Computed values

tetragonal GaZr$_{4}$Si (I422, #97) by HISS => V/N 19.8 A^3/atom
orthorhombic ordered Ga$_{0.75}$Al$_{0.25}$P$_{0.75}$As$_{0.25}$ (Pmm2, #25) by DFT (PBEsol) => V/N 20.8 A^3/atom